DFT results

[transition-state theory on HSE06-D3(BJ)//r2SCAN+rVV10] β-Si3N4(0001) with 6.0 NH2 and 6.0 NH per nm², reaction B-N-H* + SiH2Cl2 → B-N-SiH2Cl* + HCl (next cycle's ligand exchange; following N-H* + BCl3 → N-BCl2* + HCl and then N-BCl2* + NH3 → N-BCl(NH2)* + HCl and then N-BCl(NH2)* + NH3 → N-B(NH2)2* + HCl; the grafted B is bonded to one NH of the surface), 1.50 nm² cell (remark: r2SCAN+rVV10 missed its lab check on barriers; the products lie above the transition state): log10(k/s⁻¹) from the adsorbed state at 300 °C = 8.3, log10(k/s⁻¹) from the adsorbed state at 400 °C = 8.9
[transition-state theory on HSE06-D3(BJ)//r2SCAN+rVV10] a-SiO₂ surface, OH coverage 4.1 nm⁻², reaction O-H* + O-SiH2Me* → (O)2SiHMe* + H2 (later ligand exchange; following O-H* + SiH3Me → O-SiH2Me* + H2; the grafted Si is bonded to one O of the surface), 1.45 nm² cell (remark: r2SCAN+rVV10 missed its lab check on barriers; one patch of a glass that a learned potential made): log10[k(100 °C)/s⁻¹] = -5.4, log10[k(200 °C)/s⁻¹] = -1.8, log10[k(300 °C)/s⁻¹] = 0.5, log10[k(400 °C)/s⁻¹] = 2.2